DFT results

A Nb-on-C substitution in 4H-carborundum [P63mc] (4H phase, Nb displaced from the quasi-cubic C site on relaxation, +2 charge state with 1 unpaired spin, 1×10²⁰ defects per cm³, without phonon-electron scattering) was studied in HSE06 (partly with r2SCAN force constants) + T-matrix and Boltzmann transport (remark: the same calculation in r2SCAN missed its lab check on dopants that give free carriers; the defect's scattering is probably a little low; leaves out scattering by the defect's spin or reorientation; from a small supercell, whose images affect the defect strongly), where its in-plane (⊥ c) lattice thermal conductivity at 300 K equals 144 W/m·K and its lattice thermal conductivity along the c axis at 300 K equals 134 W/m·K.
A Co-on-Al substitution in alpha-aluminium oxide (defect conc. 1E20/cm3, q = -1, 3 unpaired e⁻, directional avg., excl. free-carrier scattering) was studied in r2SCAN + T-matrix and Boltzmann transport (remark: this method missed its lab check on dopants that give free carriers; the defect's scattering is probably a little low; leaves out scattering by the defect's spin or reorientation), where its phonon thermal conductivity at 300 K with defect-induced force-constant changes but no mass difference equals 36.7 W/m·K.
A C-on-O substitution in magnesia (charge -2, defect conc. 1E20 cm-3, w/o free-carrier scattering) was studied in PBEsol (partly with r2SCAN force constants) + T-matrix and Boltzmann transport (remark: the same calculation in r2SCAN missed its lab check on dopants that give free carriers; the defect's scattering is probably a little low), where its lattice thermal conductivity at 300 K with a boundary scattering length of 20 nm equals 16.8 W/m·K, its lattice thermal conductivity at 300 K with a boundary scattering length of 100 nm equals 27.1 W/m·K and its lattice thermal conductivity at 300 K with a boundary scattering length of 1000 nm equals 36.9 W/m·K.
A substitutional Cl impurity in cubic diamond (carbon) (charge +1, defect conc. 1E20 cm-3, w/o free-carrier scattering) was studied in HSE06 (partly with r2SCAN force constants) + T-matrix and Boltzmann transport (remark: the same calculation in r2SCAN missed its lab check on dopants that give free carriers; from a small supercell, whose images affect the defect strongly), where its lattice thermal conductivity at 300 K with a boundary scattering length of 20 nm equals 57.5 W/m·K, its lattice thermal conductivity at 300 K with a boundary scattering length of 100 nm equals 134 W/m·K and its lattice thermal conductivity at 300 K with a boundary scattering length of 1000 nm equals 237 W/m·K.
Within r2SCAN + T-matrix and Boltzmann transport, a Sr-on-Ga substitution in gallium(III) nitride (direction-averaged, q = -1, n_def = 1e20 cm⁻³, carrier-phonon scattering not included) (remark: this method missed its lab check on dopants that give free carriers) is found to have a phonon thermal conductivity at 300 K with the defect's mass mismatch but unchanged force constants of 217 W/m·K.
Within PBEsol (partly with r2SCAN force constants) + T-matrix and Boltzmann transport, a H-on-P substitution in zinc-blende aluminium phosphide [F-43m] (1×10²⁰ cm⁻³ neutral defects, hydrogen relaxed off-site into a vacancy–interstitial-like configuration) (remark: the same calculation in r2SCAN missed its lab check) is found to have a lattice thermal conductivity at 300 K with a boundary scattering length of 20 nm of 8.43 W/m·K, a lattice thermal conductivity at 300 K with a boundary scattering length of 100 nm of 14.3 W/m·K and a lattice thermal conductivity at 300 K with a boundary scattering length of 1000 nm of 21.0 W/m·K.
Within r2SCAN + T-matrix and Boltzmann transport, an As-on-In substitution in indium(III) nitride (direction-averaged, q = +2, n_def = 1e20 cm⁻³, carrier-phonon scattering not included) (remark: this method missed its lab check on dopants that give free carriers; the defect's scattering is probably a little low) is found to have a phonon thermal conductivity at 300 K with defect-induced force-constant changes but no mass difference of 68.5 W/m·K.
Within r2SCAN + T-matrix and Boltzmann transport, an Al-on-Zr substitution in baddeleyite (zirconium oxide) (defect charge -1, excluding free-carrier scattering, n_def = 1×10²⁰ cm⁻³, cell with a < b < c) (remark: this method missed its lab check on dopants that give free carriers; the defect's scattering is probably a little low; the host's anharmonic force constants fit less well than usual) is found to have a κL along a at 300 K of 9.33 W/m·K, a b-axis lattice thermal conductivity κ_lat at 300 K of 10.7 W/m·K and a κ_lat normal to the ab plane at 300 K of 8.33 W/m·K.
Within PBEsol (partly with r2SCAN force constants) + T-matrix and Boltzmann transport, P on Ga's site in beta-Ga2O3 [C2/m] (tetrahedral Ga site, charge +2, no free-carrier scattering, 1e20 defects/cm³, averaged over directions) (remark: the same calculation in r2SCAN missed its lab check on dopants that give free carriers) is found to have a phonon thermal conductivity at 300 K with the defect's mass mismatch but unchanged force constants of 16.5 W/m·K.
As on Hf's site in monoclinic HfO2 [P21/c] (charge -1, no free-carrier scattering, 1e20 defects/cm³, averaged over directions) was studied in HSE06 (partly with r2SCAN force constants) + T-matrix and Boltzmann transport (remark: the same calculation in r2SCAN missed its lab check on dopants that give free carriers; the defect's scattering is probably a little low; the host's anharmonic force constants fit less well than usual), where its phonon thermal conductivity at 300 K with defect-induced force-constant changes but no mass difference equals 11.4 W/m·K.
Within HSE06 (partly with r2SCAN force constants) + T-matrix and Boltzmann transport, a Ga-on-Al substitution in aluminium antimonide (neutral charge state) (remark: the same calculation in r2SCAN missed its lab check) is found to have a κ_lat(300 K) at a defect concentration of 1×10¹⁷ cm⁻³ of 68.6 W/m·K, a 300 K lattice thermal conductivity at a defect density of 1E18 cm-3 of 68.3 W/m·K, a lattice heat conductivity for 1 × 10¹⁹ defects per cubic centimeter at 300 K of 65.4 W/m·K, a lattice contribution to the thermal conductivity at 300 K with 1 × 10²⁰ defects per cm³ of 49.2 W/m·K and a lattice thermal conductivity (LTC) with 1 × 10^21 defects/cm^3 at T = 300 K of 23.3 W/m·K.
Within PBEsol (partly with r2SCAN force constants) + T-matrix and Boltzmann transport, a Ga-on-Al substitution in aluminium nitride (electrically neutral, 1x10^20 defects/cc) (remark: the same calculation in r2SCAN missed its lab check) is found to have an in-plane (⊥ c) lattice thermal conductivity at 300 K of 170 W/m·K and a lattice thermal conductivity along the c axis at 300 K of 166 W/m·K.